{"compound": "K2Na2SiO4", "space_group": "No. 12", "method": "SCAN", "remark": "doubtful", "hole conductivity effective mass (directional harmonic mean) [m_e]": 1.051}
{"compound": "Mo2SnPbO8", "space_group": "No. 4", "method": "DFT (PBEsol)", "hole conductivity effective mass (directional harmonic mean) [m_e]": 2.356, "highest zone-center phonon frequency of the computed cell [cm^-1]": 919.3, "mixing energy relative to MoSnO4 and MoPbO4 in the P213 structure [meV per atom]": -1.128}